DFT results

According to r²SCAN with HSE06 band edges, a Pr dopant on a La site (PrLa) in CuLaOS (P4/nmm, No. 129) (growth conditions most conducive to defect formation) has a formation energy with the Fermi level at midgap of 0.00 eV.

At the r2SCAN level, the (001) surface of palladium silver sulfide (PdAg₂S) (Cmcm, No. 63) (outermost layer a half-occupied layer of Pd, subsurface Ag₂S) shows a vertical relaxation of surface palladium (negative towards the centre of the slab) of -0.35 Å.

According to r2SCAN, the (011) surface of Sr-Al-Sn compound Sr₃Al₂Sn₂ (Immm, No. 71) (outermost layer Sr, subsurface Sn) has a work function Φ of 2.6 eV.

According to r²SCAN with HSE06 band edges, a C dopant on an O site (CO) in RbZn₂HP₂O₈ (P-1, No. 2) (Wyckoff 2i, at 0.43 0.7 0.55 in direct coordinates) has an E_ZPL (hole capture, initial charge 0) of 3.22 eV, a lattice relaxation energy for hole capture by the 0 charge state of 1.69 eV, an average phonon energy for hole capture in charge state 0 of 88 meV, a classical NMP hole-capture barrier (initial charge state 0) of 0.34 eV, a PL peak position for radiative hole capture by the 0 charge state of 1.53 eV and a luminescence band width at 300 K for capture of a hole by the defect with charge 0 of 0.94 eV.